Computed values

At the optB88-vdW on rev-vdW-DF2 geometries level, an ordered monolayer of the phosphonic acid C11H25O3P (R-PO(OH)2 → RPO3H* + ½ H2, R = undecyl) on clean Cu(111) (surface density 4.55 molecules per nm², 1 in each cell) (remark: not checked against measurements; noisy by about 0.05 eV) shows a substrate work function before coating of 5.06 eV.